DFT results

Formula, Method, Remark, Result, lab value
MgS0.9375Se0.0625/ZnS0.8125Te0.1875 on GaAs(001), HSE06 + SOC, -, conduction-band edge of ZnS0.8125Te0.1875 above that of MgS0.9375Se0.0625 -0.438 eV; valence-band edge of MgS0.9375Se0.0625 above that of ZnS0.8125Te0.1875 -1.597 eV; calculated E_g(MgS0.9375Se0.0625) 4.348 eV; calculated E_g(ZnS0.8125Te0.1875) 2.313 eV, -
"interface of AlxGa1−xN (x = 0.4375) with AlxGa1−xN (x = 0.625), coherently strained to (10−10)-oriented AlN", HSE06 + SOC, -, conduction-band edge of Al0.625Ga0.375N above that of Al0.4375Ga0.5625N 0.233 eV; calculated E_g(Al0.4375Ga0.5625N) 4.329 eV; calculated E_g(Al0.625Ga0.375N) 4.707 eV, -
"interface of GaSb with InxGa1−xAs (x = 0.9375), coherently strained to (001)-oriented InAs", HSE06 + SOC, -, conduction-band edge of In0.9375Ga0.0625As above that of GaSb -0.910 eV; valence-band edge of GaSb above that of In0.9375Ga0.0625As 0.577 eV; calculated E_g(GaSb) 0.610 eV; calculated E_g(In0.9375Ga0.0625As) 0.277 eV, -
"interface of Al0.3125Ga0.6875As0.9375P0.0625 with Ge, coherently strained to (110)-oriented Ge", HSE06 + SOC, this method failed a lab check: barrier for electrons, conduction-band edge of Ge above that of Al0.3125Ga0.6875As0.9375P0.0625 -0.244 eV, -
"interface of LaScO3 with Sr0.5Pb0.5Sn0.5Ti0.5O3, coherently strained to (001)-oriented PbTiO3", a dielectric-dependent hybrid + SOC, this method failed a lab check: barrier for electrons, conduction-band edge of Sr0.5Pb0.5Sn0.5Ti0.5O3 above that of LaScO3 -1.747 eV, -
"interface of In0.375Al0.375Ga0.25As with InxAl1−xAs (x = 0.3125), coherently strained to (001)-oriented In0.3125Al0.6875As", HSE06 + SOC, -, conduction-band edge of In0.3125Al0.6875As above that of In0.375Al0.375Ga0.25As 0.400 eV; valence-band edge of In0.375Al0.375Ga0.25As above that of In0.3125Al0.6875As 0.171 eV; calculated E_g(In0.375Al0.375Ga0.25As) 1.311 eV; calculated E_g(In0.3125Al0.6875As) 1.883 eV, -
Si0.03125Ge0.96875/AlAs0.75Sb0.25 on Ge(110), HSE06 + SOC, this method failed a lab check: barrier for electrons, conduction-band edge of AlAs0.75Sb0.25 above that of Si0.03125Ge0.96875 -0.197 eV, -
"interface of HgxMg1−xSe (x = 0.0625) with MgS1−xSex (x = 0.6875), coherently strained to (001)-oriented InP", HSE06 + SOC, -, conduction-band edge of MgS0.3125Se0.6875 above that of Hg0.0625Mg0.9375Se 0.265 eV; valence-band edge of Hg0.0625Mg0.9375Se above that of MgS0.3125Se0.6875 0.259 eV; calculated E_g(Hg0.0625Mg0.9375Se) 3.130 eV; calculated E_g(MgS0.3125Se0.6875) 3.653 eV, -
"interface of MgSe with CdS1−xTex (x = 0.1875), coherently strained to (110)-oriented InP", HSE06 + SOC, -, conduction-band edge of CdS0.8125Te0.1875 above that of MgSe -1.160 eV; valence-band edge of MgSe above that of CdS0.8125Te0.1875 -0.871 eV; calculated E_g(MgSe) 3.533 eV; calculated E_g(CdS0.8125Te0.1875) 1.502 eV, -
"interface of AlAs with AlxGa1−xAs (x = 0.75), coherently strained to (001)-oriented Al0.625Ga0.375As", HSE06 + SOC, -, conduction-band edge of Al0.75Ga0.25As above that of AlAs 0.142 eV; valence-band edge of AlAs above that of Al0.75Ga0.25As -0.151 eV; calculated E_g(AlAs) 1.985 eV; calculated E_g(Al0.75Ga0.25As) 1.975 eV, -
"interface of InxGa1−xP (x = 0.875) with InxGa1−xAs (x = 0.375), coherently strained to (001)-oriented In0.875Ga0.125P", HSE06 + SOC, -, conduction-band edge of In0.375Ga0.625As above that of In0.875Ga0.125P -0.281 eV; valence-band edge of In0.875Ga0.125P above that of In0.375Ga0.625As -0.450 eV; calculated E_g(In0.875Ga0.125P) 1.446 eV; calculated E_g(In0.375Ga0.625As) 0.714 eV, -
"interface of SrHfO3 with BaxPb1−xSnO3 (x = 0.5), coherently strained to (001)-oriented Ba0.5Pb0.5SnO3", a dielectric-dependent hybrid + SOC, this method failed a lab check: barrier for electrons, conduction-band edge of Ba0.5Pb0.5SnO3 above that of SrHfO3 -3.072 eV, -
Al0.5Ga0.5As0.8125Sb0.1875/In0.1875Ga0.8125As on GaAs(110), HSE06 + SOC, -, conduction-band edge of In0.1875Ga0.8125As above that of Al0.5Ga0.5As0.8125Sb0.1875 -0.365 eV; valence-band edge of Al0.5Ga0.5As0.8125Sb0.1875 above that of In0.1875Ga0.8125As -0.046 eV; calculated E_g(Al0.5Ga0.5As0.8125Sb0.1875) 1.468 eV; calculated E_g(In0.1875Ga0.8125As) 1.057 eV, -
"interface of β-(AlxIn1−x)2O3 (x = 0.75) with β-Ga2O3, coherently strained to (010)-oriented β-Al1.5In0.5O3", a dielectric-dependent hybrid + SOC, -, conduction-band edge of β-Ga2O3 above that of β-Al1.5In0.5O3 -0.811 eV; calculated E_g(β-Al1.5In0.5O3) 6.116 eV; calculated E_g(β-Ga2O3) 5.055 eV, -
"interface of Si1−xGex (x = 0.03125) with Si1−xGex (x = 0.59375), coherently strained to (001)-oriented Si", HSE06 + SOC, -, conduction-band edge of Si0.40625Ge0.59375 above that of Si0.96875Ge0.03125 0.203 eV; valence-band edge of Si0.96875Ge0.03125 above that of Si0.40625Ge0.59375 -0.587 eV; calculated E_g(Si0.96875Ge0.03125) 1.097 eV; calculated E_g(Si0.40625Ge0.59375) 0.713 eV, -
"interface of Ge with Si, coherently strained to (001)-oriented Ge", HSE06 + SOC, -, conduction-band edge of Si above that of Ge -0.769 eV; valence-band edge of Ge above that of Si 0.522 eV; calculated E_g(Ge) 0.716 eV; calculated E_g(Si) 0.469 eV, "the interface of Si with Ge: conduction band offset = 0.24 eV (in size, 298 K, n-Ge on p-Si heterojunction, capacitance-voltage), valence band offset = 0.81 eV (Ge's edge is the higher, (001) face, pseudomorphic, Ge strained to cubic Si, in situ XPS)"
"interface of CaTiO3 with LaAlO3, coherently strained to (001)-oriented LSAT", a dielectric-dependent hybrid + SOC, this method failed a lab check: barrier for electrons, conduction-band edge of LaAlO3 above that of CaTiO3 1.472 eV, -
"interface of AlxGa1−xAs (x = 0.8125) with In0.125Al0.875As0.9375Sb0.0625, coherently strained to (001)-oriented Al0.8125Ga0.1875As", HSE06 + SOC, -, conduction-band edge of In0.125Al0.875As0.9375Sb0.0625 above that of Al0.8125Ga0.1875As -0.097 eV; valence-band edge of Al0.8125Ga0.1875As above that of In0.125Al0.875As0.9375Sb0.0625 -0.163 eV; calculated E_g(Al0.8125Ga0.1875As) 1.983 eV; calculated E_g(In0.125Al0.875As0.9375Sb0.0625) 1.723 eV, -
"interface of BaxSr1−xHfO3 (x = 0.5) with LaYO3, coherently strained to (001)-oriented Ba0.5Sr0.5HfO3", a dielectric-dependent hybrid + SOC, this method failed a lab check: barrier for electrons, conduction-band edge of LaYO3 above that of Ba0.5Sr0.5HfO3 1.194 eV, -
In0.125Al0.125Ga0.75As/GaAs0.5625Sb0.4375 on InP(001), HSE06 + SOC, -, conduction-band edge of GaAs0.5625Sb0.4375 above that of In0.125Al0.125Ga0.75As 0.165 eV; valence-band edge of In0.125Al0.125Ga0.75As above that of GaAs0.5625Sb0.4375 -0.278 eV; calculated E_g(In0.125Al0.125Ga0.75As) 0.803 eV; calculated E_g(GaAs0.5625Sb0.4375) 0.690 eV, -
Zn0.25Cd0.75S0.875Se0.125/ZnSe on ZnSe(001), HSE06 + SOC, -, conduction-band edge of ZnSe above that of Zn0.25Cd0.75S0.875Se0.125 0.657 eV; valence-band edge of Zn0.25Cd0.75S0.875Se0.125 above that of ZnSe -0.456 eV; calculated E_g(Zn0.25Cd0.75S0.875Se0.125) 2.122 eV; calculated E_g(ZnSe) 2.323 eV, -
"interface of ZnS1−xTex (x = 0.5) with MgS1−xTex (x = 0.0625), coherently strained to (001)-oriented ZnSe", HSE06 + SOC, -, conduction-band edge of MgS0.9375Te0.0625 above that of ZnS0.5Te0.5 0.107 eV; valence-band edge of ZnS0.5Te0.5 above that of MgS0.9375Te0.0625 1.374 eV; calculated E_g(ZnS0.5Te0.5) 2.149 eV; calculated E_g(MgS0.9375Te0.0625) 3.630 eV, -
"interface of LaGaxSc1−xO3 (x = 0.25) with BaxSr1−xHfO3 (x = 0.5), coherently strained to (001)-oriented Ba0.5Sr0.5HfO3", a dielectric-dependent hybrid + SOC, this method failed a lab check: barrier for electrons, conduction-band edge of Ba0.5Sr0.5HfO3 above that of LaGa0.25Sc0.75O3 -0.688 eV, -
In0.0625Al0.9375N/Al0.875Ga0.125N on AlN(0001), HSE06 + SOC, -, conduction-band edge of Al0.875Ga0.125N above that of In0.0625Al0.9375N 0.217 eV; calculated E_g(In0.0625Al0.9375N) 4.974 eV; calculated E_g(Al0.875Ga0.125N) 5.327 eV, -